Computed values

According to r2SCAN+U+rVV10, CdI2-type nickel dioxide has a calculated band gap of 1.49 eV.